Calculations on H-covered Cu(111) at a coverage of 13.7 H atoms/nm², starting from the clean surface (0.66 nm² surface cell) with r²SCAN+rVV10 yield a mean Bader charge before modification of surface Cu bonded to 2 H of the added atoms of -0.03 e, an average Bader charge on surface Cu atoms with 2 added H, after surface modification of 0.20 e, an average initial length of the Cu–Cu back bonds left unbroken by the modification, for surface Cu atoms that bond to 2 added H of 2.513 angstrom and a mean bond distance from surface Cu carrying 2 added H to its back-bonded Cu neighbors, intact bonds, after modification of 2.523 angstrom.
With r²SCAN+rVV10, we obtain for HF-adsorbed bixbyite In2O3(111) (0.6 HF/nm², initially bare) (1.78 nm² surface cell) a mean Bader charge before modification of surface O bonded to 1 H of the added atoms of -1.24 e, an average Bader charge on surface O atoms with 1 added H, after surface modification of -1.25 e, a pre-modification average O–In back-bond distance (bonds that remain unbroken) at surface O sites that bind 1 added H of 2.138 angstrom and an avg. O-In back bond length, modified surface, intact bonds, surface O with 1 added H of 2.316 angstrom.